{"formula": "calcium indate", "sg": "Cmcm, no. 63", "case": "ε_biax = +1% in the (100) plane", "xc": "r²SCAN", "lowest optical phonon at the zone centre (negative if imaginary) [cm⁻¹]": 53.84}
{"formula": "Cd4MgZnSe5Te", "sg": "Cm", "case": "-3% biaxial strain in the (001) plane, other dimensions held", "xc": "GGA-PBEsol", "lowest optical phonon at the zone centre (negative if imaginary) [cm⁻¹]": 23.29}
{"formula": "Hg2Cd2MgTe5", "sg": "R3m, no. 160", "case": "biaxially strained by +2% in the (0001) plane, cell otherwise fixed", "xc": "PET-OMat-S+D3(BJ) (machine-learned potential)", "lowest optical phonon at the zone centre (negative if imaginary) [cm⁻¹]": 16.53}
{"formula": "LuTaN2O", "sg": "Ima2", "case": "on the lattice of LaTaN2O", "xc": "r²SCAN", "lowest optical phonon at the zone centre (negative if imaginary) [cm⁻¹]": 58.88, "mean electronic relative permittivity": 7.785, "long-wavelength refractive index (mean over directions)": 2.790}